First-principles data

| compound | space group | theory | result |
|---|---|---|---|
| ordered Hf0.5Zr0.5Ge2 | Amm2, No. 38 | r2SCAN meta-GGA | quadrupole coupling size (Zr) 7.56 MHz; highest NQR line (Zr) 2.12 MHz |
| Sr2NI | P63/mmc | r²SCAN+rVV10 | quadrupole coupling size (N) 0.526 MHz; highest NQR line (N) 0.394 MHz; field gradient Vzz (I) 17.7 ×10²¹ V/m²; field gradient's asymmetry (I) 0.00; quadrupole coupling size (I) 295 MHz; highest NQR line (I) 88.6 MHz |
| K2NiF4-type SrLaCoO4 | I4mm, No. 107 | r²SCAN+U | quadrupole coupling size (La) 42.0 MHz; highest NQR line (La) 9.01 MHz; field gradient Vzz (Co) -0.58 ×10²¹ V/m²; field gradient's asymmetry (Co) 0.00; quadrupole coupling size (Co) 5.85 MHz; highest NQR line (Co) 1.25 MHz |
| Zr4IrBi2 | I4/mcm | r2SCAN meta-GGA | quadrupole coupling size (Bi) 176 MHz; highest NQR line (Bi) 28.9 MHz |